H_O in a-InWO (In:W = 14:1) (mean over sites) was studied in HSE06 (relaxed in HSE06) (remark: a learned potential made the glass; not checked against measurements; leaves out levels buried in the valence band, so may be too shallow; some of its traps are shallow in r2SCAN, and may ionise in a larger cell), where its filled Kohn-Sham defect level relative to the conduction band minimum (charge -1) equals -0.70 eV.